Computed values

When the band of the antisymmetric Si-H stretch of SiH3 bonded to Ge (2 modes per cell) at the reacting site after the step SiH4(g) → SiH3* + H* (at neighbouring atoms of two dimers in one row (bare Ge and bare Ge)) on clean Si(001)-(2×1) surface (2.4 nm² cell) is calculated with rev-vdW-DF2 (remark: the product may have lower forms), the average length of the bonds undergoing the stretching vibration is 1.494 Å.